Simulation summary

SiO2(101) (α-cristobalite, 4.9 single silanols/nm²), loss peak (mostly the O-H stretch of hydrogen-bonded OH bonded to Si; the lower in wavenumber of 2 such) in the infrared difference spectrum (after less before, reacting groups only, field normal to the surface, 20 cm-1 line width) of the step Ge-O-H* + HfCl4 → Ge-O-HfCl3* + HCl (earlier: GeCl4 binds at O-H and loses Cl as HCl, then H2O replaces the grafted group's Cl with OH, releasing HCl (three times)), 1.6 nm² cell; r²SCAN+rVV10 (remark: such values missed their lab check in r2SCAN+rVV10; the product may have lower forms); harmonic wavenumber 3441 cm-1